Calculated properties

According to TASK, ZnCP₂ in R3̄m has an electronic density of states near the Fermi level (within about 0.2 eV) of 0.318 states/eV per atom and an average Fermi velocity of 7.017 10⁵ m/s.
At the r²SCAN+D3(BJ) level, SnPtS₂Te₂ in P3m1 (+1% equibiaxial strain in (0001)) shows an electronic density of states near the Fermi level (within about 0.2 eV) of 0.267 states/eV per atom, a ΔE vs. the undeformed cell of 1.926 meV per atom and an average in-plane normal stress (+ tensile, − compressive) of 1.056 GPa.
According to DFT-LDA, HfSnTe₄ in P3m1 has an electronic density of states near the Fermi level (within about 0.2 eV) of 0.388 states/eV per atom.
According to HSE06 hybrid DFT, RhPt5 in C2/m has an electronic density of states near the Fermi level (within about 0.2 eV) of 1.278 states/eV per atom.
According to r2SCAN meta-GGA, V2Mn3 in I4/mmm (remark: doubtful: a missing or small moment may come from starting with too little spin, or none) has an electronic density of states near the Fermi level (within about 0.2 eV) of 0.957 states/eV per atom.
At the HISS level, NiAs-type NbS in P6₃/mmc (uniaxial ε_[11̄00] = +2%, ε_⊥ = 0) shows an electronic density of states near the Fermi level (within about 0.2 eV) of 0.487 states/eV per atom, an average Fermi velocity of 7.426 10⁵ m/s, a ΔE vs. the undeformed cell of 5.557 meV per atom and a longitudinal stress in uniaxial tension (+) or compression (−) of 5.856 GPa.
At the HSEsol level, Nb₂Co₃Cu in R3̄m (remark: doubtful: the cells may be in different spin or electronic states, so their differences needn't come from the stated change) shows an electronic density of states near the Fermi level (within about 0.2 eV) of 0.594 states/eV per atom.
At the DFT (PBEsol) level, CaLa2PtO in P4/mmm shows an electronic density of states near the Fermi level (within about 0.2 eV) of 0.774 states/eV per atom, a Voigt–Reuss–Hill shear modulus of 30.75 GPa, a modulus of elasticity (Hill average) of 82.13 GPa, an elastic modulus C11 of 137.5 GPa, an elastic modulus C12 of 48.42 GPa and an elastic modulus C13 of 56.98 GPa.